{"compound": "atomic P on the Si-terminated tetragonal WSi2(112) surface", "system": "1.2 P atoms/nm², most stable site", "method": "rev-vdW-DF2", "P local vibrational mode (LVM) frequency, lowest of three, host frozen [cm⁻¹]": 187, "intermediate frequency among the three frozen-host vibrational modes of the phosphorus atom [cm⁻¹]": 304, "P vibrational frequency (highest of three modes, frozen lattice) [cm⁻¹]": 346}